First-principles data

Maddrell's salt (NaPO3) (P21/c)
functional: r²SCAN
bulk modulus B0: 48 GPa

MgCdZn2S4 (I-4)
functional: r²SCAN
cell volume per atom: 22 Å³ per atom

rhombohedral Rh6Pt3Sn (#166)
functional: r²SCAN
total magnetic moment per atom: 0.1 μB per atom

monoclinic La2CoSnO6 (#14)
functional: r2SCAN+U
mass density: 6.97 g/cm³
energy relative to competing phases: -5 meV/atom

orthorhombic Pt3IrS4 (#65)
functional: r²SCAN
G-modulus: 36 GPa
elastic modulus: 98 GPa

orthorhombic Mo2NiRu(211) slab (#59), spin-paired calculation
functional: r²SCAN
vacuum work function: 4.6 eV

tetragonal NiAuAl(111) slab (#129), spin-paired calculation
functional: r2SCAN+rVV10
surface formation energy: 1.6 J/m2

tetragonal CaSb2O4 (#135)
functional: r²SCAN
electron effective mass: 1.02 m_0

monoclinic Ac2MgTiS6 (#14)
functional: r2SCAN+rVV10
mass density: 5.30 g/cm³
energy relative to competing phases: -32 meV/atom
cohesive energy per atom: 5.39 eV per atom

monoclinic CuP2O6 (copper metaphosphate) (#13)
functional: r2SCAN+U+rVV10
total magnetic moment per atom: 0.0 μB per atom

RbK2Pt8 (P63/mmc), (10-12) surface
functional: r²SCAN
surface formation energy: 1.0 J/m2

orthorhombic Y3SbO6 (#73)
functional: HSE06
cell volume per atom: 15 Å³ per atom